Computed values

formula & system & functional & remark & activation enthalpy at 298 K (from separated reactants, singlet path) [kJ/mol] \\
\hline
gas-phase reaction HfCpCl3 + Si(OH)(OSiH3)3 → Hf(OH)Cl3 + Si(OSiH3)3(cyclo[CHCHCHCHCH]) & second reactant: a molecular model of a lone silanol; surface modeled: silica & PBE0-D3(BJ)//ωB97X-D3(BJ) & not checked against measurements; the saddle lies below the separated products; another of the model's groups binds in the highest saddle, which may lie too low & 103.0 \\